At the PBEsol level, diffusion of the interstitial O along the Σ3 (111)[1-10] symmetric tilt grain boundary in CsCl-type IrAl (remark: not checked against measurements) shows a defect formation energy at the boundary minus that of the same defect in bulk IrAl of -2.34 eV.